We ran DD-RSH-CAM on Rh on Ge's site in Ge4SeS3 in P-1 (an ordered alloy, on the 2i site with 2 S + 1 Se neighbours at a mean 2.48 Å) and found that its distance from the Rh atom to its nearest neighbour, S (charge -3) is 2.30 Å and its displacement of the Rh atom from the lattice site (charge -3) is 1.02 Å.